DFT results

r²SCAN gives BaPt2SnBi in P4/nmm, No. 129 a formation enthalpy of -0.76 eV/atom.

r²SCAN predicts that Ba2ZnMoO6 in Fm-3m has a formation enthalpy of -2.60 eV/atom.

r2SCAN+rVV10 predicts that Cd3ZnTe4 in I-42m, No. 121 has a formation enthalpy of -0.52 eV/atom.

r²SCAN gives Hf7N8 in Fm-3m, No. 225 a formation enthalpy of -1.89 eV/atom.

r²SCAN predicts that Nb3C2 in R-3m, No. 166 has a formation enthalpy of -0.64 eV/atom.

r²SCAN gives Y2CS in P63/mmc, No. 194 a formation enthalpy of -1.51 eV/atom.

r2SCANh predicts that Y12Bi3SbO28 in C2/m, No. 12 has a formation enthalpy of -3.06 eV/atom.

HSE predicts that MgZn26O27 in F-43m, No. 216 has a formation enthalpy of -1.57 eV/atom.